Computed values

Crystal; Symmetry; System; Functional; Lattice constant a [Å]; Lattice constant b [Å]; Lattice constant c [Å]; Mean distance from the doped site to its 10 nearest neighbours [Å]; Change in volume per atom [%]
RuAl6; Cmcm; Co substituting for Ru, 1 in 4; r²SCAN; 7.419; 6.499; 8.887; 2.533; -1.384